Calculated properties

We ran DFT-LDA on Ga$_{7}$MgBa$_{2}$ (P$\bar{4}$m2, no. 115) and found that its density of states within about 0.4 eV of the Fermi level is 0.311 states/eV per atom. We ran HISS on the MoLu$_{2}$O$_{6}$(101) surface (I$\bar{4}$2m, no. 121) (3.9 Å film) and found that its calculated smallest direct gap is 5.907 eV. We ran r2SCAN meta-GGA on Ba2ZrRuO6 (Fm-3m) and found that its lattice constant a is 8.195 Å. When the (100) surface of LaAgCuGe2 (I-4m2) (4.3 Å film) is calculated with HSE06 hybrid DFT (remark: doubtful: it includes the strain energy of another functional's geometry), the surface energy is 1.17 J/m². We ran HSE06 hybrid DFT on the (110) surface of CaSiN2 (I-42d) (7.4 Å film) and found that its mean distance to the nearest neighbour is 1.865 Å, its distance between the film's outermost nuclei is 6.264 Å and its shortest distance between two atoms is 1.636 Å. We ran OFR2 on Na$_{Zr}$ in ZrHfAsP (P6$_{3}$mc, no. 186) (1 in 8) (remark: doubtful: it includes the strain energy of another functional's geometry) and found that its substitution energy is 2.52 eV. We ran DFT (PBEsol) on As$_{P}$ in Sc$_{8}$P$_{3}$S$_{4}$O (R$\bar{3}$m, no. 166) (1 in 6) and found that its density of states within about 0.4 eV of the Fermi level is 0.394 states/eV per atom. We ran r2SCAN+rVV10 on Cd substituting for W in D019 WIr3 (P63/mmc) (1 in 6) and found that its density of states within about 0.4 eV of the Fermi level is 0.429 states/eV per atom. When O$_{N}$ (site 1 of 5) in ZrHf$_{7}$C$_{3}$N$_{5}$ (P3m1, no. 156) (20% O) is calculated with r2SCAN meta-GGA, the density of states within about 0.4 eV of the Fermi level is 0.251 states/eV per atom. When the AlW$_{2}$(11$\bar{2}$0) surface (P$\bar{3}$m1, no. 164) (8.9 Å film) is calculated with EAM (force field), the surface energy is 1.73 J/m². We ran HISS on the NiCu$_{2}$AsS$_{4}$(100) surface (I$\bar{4}$2m, no. 121) (10.4 Å film) and found that its ionization potential is 5.73 eV. We ran OFR2 on HfSi$_{2}$ (C2/c, no. 15) and found that its density of states within about 0.4 eV of the Fermi level is 0.262 states/eV per atom. We ran HSE06 hybrid DFT on a neutral In interstitial in Cu4In3GaO8 (P2/m) (32-atom cell, from the pure elements) (remark: doubtful: it includes the strain energy of another functional's geometry) and found that its formation energy is 4.10 eV. We ran PBEsol+U on BaPbTiSnO6 (Pmmm) and found that its volume is 13.2 Å³ per atom. When CuCo$_{3}$ (P3m1, no. 156) is calculated with SCAN+rVV10, the density of states within about 0.4 eV of the Fermi level is 0.674 states/eV per atom, the spin polarisation near the Fermi level is -59.87 % and the largest spin moment on one atom is 1.805 μB. We ran DFT (PBEsol) on P$_{Se}^{0}$ (site 1 of 2) in Y$_{8}$PSe$_{4}$S$_{3}$ (R$\bar{3}$m, no. 166) (32-atom cell, from the pure elements) and found that its formation energy is 0.23 eV. When Sb$_{Se}$ (site 1 of 4) in MoNbTi$_{2}$Se$_{8}$ (P1, no. 1) (1 in 32) is calculated with rVV10, the lattice constant a is 3.472 Å, the lattice constant b is 6.031 Å, the lattice constant c is 13.59 Å, the mean distance from the doped site to its 3 nearest neighbours is 2.805 Å and the change in volume per atom is 1.664 %. We ran r2SCAN+D4 on Al2Si2S3O3 (P1) and found that its volume is 14.2 Å³ per atom. When the (100) surface of CuO (I4/m) (10.3 Å film) is calculated with r2SCAN meta-GGA, the density of states within about 0.2 eV of the Fermi level is 0.576 states/eV per atom. We ran r2SCAN meta-GGA on v$_{Ni}^{0}$ (site 2 of 2) in Ni$_{6}$PtCo (P$\bar{6}$m2, no. 187) (24-atom cell) and found that its density of states within about 0.4 eV of the Fermi level is 1.230 states/eV per atom, its spin polarisation near the Fermi level is -74.26 %, its net spin moment of the cell is 20.11 μB and its largest spin moment on one atom is 2.141 μB. We ran r2SCAN meta-GGA on Cl$_{S}$ (next to 3 Cr and 1 Mg) in Cr$_{3}$InMg$_{2}$S$_{8}$ (R$\bar{3}$m, no. 166) (1 in 16) (remark: not the ground state) and found that its substitution energy is 0.14 eV. When Cd2Hg2STe3 (Cm) is calculated with Stillinger-Weber (force field), the volume is 31.4 Å³ per atom. When Ga$_{As}^{0}$ (site 4 of 4) in Ga$_{3}$B$_{5}$N$_{4}$As$_{4}$ (Cm, no. 8) (32-atom cell) is calculated with DFT (PBEsol), the density of states within about 0.4 eV of the Fermi level is 0.068 states/eV per atom. We ran r2SCAN meta-GGA on B$_{i}^{0}$ in InPd$_{2}$ (C2/m, no. 12) (36-atom cell, Pd-rich) and found that its formation energy is 1.00 eV. When I$_{Te}$ in Zn$_{2}$Cd$_{2}$S$_{3}$Te (R3m, no. 160) (1 in 4) is calculated with HSE06 hybrid DFT (remark: doubtful: it includes the strain energy of another functional's geometry), the substitution energy is 0.90 eV. We ran DD-RSH-CAM on In$_{2}$LaTlCl$_{6}$ (R3, no. 146) and found that its onset of strong absorption (10 per μm) is 5.475 eV, its reflectance at 589 nm is 9.711 %, its refractive index at 589 nm is 1.905, its extinction coefficient at 589 nm is 0.000, its refractive index at 193 nm is 2.468 and its extinction coefficient at 193 nm is 0.886. When the Pb$_{5}$S$_{2}$SeTe$_{2}$(010) surface (Imm2, no. 44) (12.4 Å film) is calculated with revTPSS, the electron affinity is 3.30 eV. We ran DFT-LDA on the Si(010) surface (P2$_{1}$/m, no. 11) (5.8 Å film, hydrogen-capped) (remark: doubtful: it includes the strain energy of another functional's geometry) and found that its surface energy relative to the bulk and H2 molecules is 0.065 J/m². We ran r2SCAN+D4 on a neutral Al interstitial in InGa2AlSb4 (P-42m) (32-atom cell) and found that its calculated widest gap near the Fermi level is 0.369 eV and its calculated gap between filled and empty levels is 0.000 eV. We ran DFT (PBEsol) on the (010) surface of Cr5Fe3 (Cmmm) (3.9 Å film) (remark: doubtful: the cells may be in different spin or electronic states, so their differences needn't come from the stated change) and found that its density of states within about 0.2 eV of the Fermi level is 1.183 states/eV per atom, its spin polarisation near the Fermi level is -14.71 % and its largest spin moment on one atom is 2.547 μB. When MgBa$_{2}$SeO$_{6}$ (Fm$\bar{3}$m, no. 225) is calculated with r2SCAN+D4, the volume is 12.5 Å³ per atom. We ran r2SCAN meta-GGA on the Ni$_{6}$Pd$_{2}$N(111) surface (Fm$\bar{3}$m, no. 225) (8.4 Å film) and found that its mean distance to the nearest neighbour is 2.021 Å, its distance between the film's outermost nuclei is 6.545 Å and its shortest distance between two atoms is 1.839 Å.